Calculated properties

We ran r2SCAN+rVV10 on the (102) surface of Cu2AuAsTe4 (I-42m) and found that its specific surface energy is 0.38 J m-2.
When a (010) slab of orthorhombic La2Pt3GaSi4 (Ibam) is calculated with r2SCAN, the specific surface energy is 1.23 J m-2.
When a (20-1) slab of monoclinic LaTa2O6 (C2/m) is calculated with r2SCAN, the specific surface energy is 0.87 J m-2.
When a (10-12) slab of trigonal Cs3Bi2I6Cl3 (P-3m1) is calculated with r2SCAN+rVV10, the specific surface energy is 0.17 J m-2.
We ran r2SCAN on a (111) slab of monoclinic Ag2In2GeSe6 (Cc) and found that its specific surface energy is 0.32 J m-2.
We ran r2SCAN on a (001) slab of orthorhombic Y2Ni9Ga (Cmmm) and found that its specific surface energy is 2.00 J m-2.
When the (11-1) surface of AgSn2Sb3 (Cc) is calculated with r2SCAN+rVV10, the specific surface energy is 0.54 J m-2.
We ran r2SCAN on the (100) surface of Ti (Fm-3m) and found that its specific surface energy is 1.77 J m-2. When Ti (P63/mmc) is measured, the mean surface energy is 1.7 J/m².
We ran r2SCAN on a (10-11) slab of rhombohedral LiSr3RuO6 (R-3c) (remark: may be polar) and found that its specific surface energy is 1.24 J m-2.
We ran r2SCAN on a (11-21) slab of hexagonal SrAg5 (P6/mmm) and found that its specific surface energy is 0.82 J m-2.
We ran r2SCAN+rVV10 on a (102) slab of tetragonal Ti2MoPd (P4/mmm) and found that its specific surface energy is 2.50 J m-2.
When a (211) slab of cubic TiWTc2 (Fm-3m) is calculated with r2SCAN, the specific surface energy is 3.40 J m-2.
We ran r2SCAN+U+rVV10 on a (10-10) slab of hexagonal Cs3Mo2Cl9 (P63/mmc) (remark: may be polar) and found that its specific surface energy is 0.35 J m-2.
We ran PBEsol on a (21-30) slab of hexagonal LiCu2Sn (P63/mmc) and found that its specific surface energy is 1.04 J m-2.
We ran r2SCAN on a (010) slab of orthorhombic CaNi3Al2 (Cmmm) (non-spin-polarized) and found that its specific surface energy is 1.43 J m-2.
When a (116) slab of tetragonal ordered Mg0.1875Cd0.0625Zn0.75Te (I-4m2) is calculated with r2SCAN, the specific surface energy is 0.49 J m-2.